Simulation summary

| compound | symmetry | case | theory | remark | result |
|---|---|---|---|---|---|
| Ca2BiSbO6 | #12 | same cell size and shape as Ba2BiSbO6 | GGA-PBEsol | without LO-TO splitting | maximum zone-center phonon frequency (no LO-TO splitting) 566 1/cm |
| MgY2 | #139 | under biaxial strain of +2.25% in the (100) plane | r²SCAN | - | volume 30.4 Å³ per atom |
| In4NP2Sb | #156 | - | PET-OMat-S (machine-learned potential) | - | B_0 54 GPa |
| NbNi4Al | #216 | - | PET-OMat-S (machine-learned potential) | - | volume 12.5 Å³ per atom |